Calculated properties

crystal	space group	functional	result	measured
Cs2HgI4	P21/m	r²SCAN+rVV10	formation energy per atom -1.2 eV per atom	-
monoclinic BiKF₄	P2₁	HSE06 hybrid DFT	theoretical smallest direct band-gap energy Eg,dir 6.64 eV	-
ZrTiGe	I4/mmm	DFT (PBE)	formation energy per atom -0.7 eV per atom	-
VCo5PdPt	Amm2	r2SCAN meta-GGA	density 11.00 g cm⁻³; energy above the convex hull of competing phases 65 meV/atom; cohesive energy 4.88 eV per atom; density of states at the Fermi energy 0.49 per eV per atom	-
triclinic WCr₃O₅N	P1	r²SCAN+U	formation energy per atom -1.9 eV per atom	-
hexagonal NaKRbSb	P6₃mc	HSEsol	theoretical band gap 0.9 eV	-
CeNBr	P4/nmm	r2SCAN meta-GGA	G 25 GPa; E 60 GPa	-
trigonal Mn₂Ba₈O₉	P3̄m1	r2SCAN meta-GGA	volume per atom 21 Å³ per atom	-
KPtTlH6	F-43m	r2SCAN meta-GGA	density 5.37 g cm⁻³; energy above the convex hull of competing phases 14 meV/atom; cohesive energy 2.76 eV per atom	-
TlAuS2	P21/c	r²SCAN+rVV10	B0 30 GPa	-
monoclinic Al₃Co₄Lu₄	Pm	r2SCAN meta-GGA	magnetic moment per atom 0.0 μ_B/atom	-
rhombohedral MoWF₆	R3̄	r²SCAN+U	largest atomic magnetic moment 1.74 μB; saturation magnetization 0.00 T; energy of the lowest non-ferromagnetic order relative to the ferromagnetic state -12.3 meV per magnetic atom	-
trigonal Fe₂RbCl₆	P3m1	r²SCAN+U	theoretical band gap 1.0 eV	-
ScRhGa	Pnma	r2SCAN meta-GGA	volume per atom 17 Å³ per atom	-
monoclinic MnO	P2₁/c	r2SCAN meta-GGA	largest atomic magnetic moment 3.85 μB; saturation magnetization 0.00 T; energy of the lowest non-ferromagnetic order relative to the ferromagnetic state -246 meV per magnetic atom	MnO (Fm-3m): ordered moment 5 μB (for Mn, neutron diffraction)
orthorhombic FeCoO₃	Pna2₁	r2SCAN meta-GGA	formation energy per atom -1.4 eV per atom	-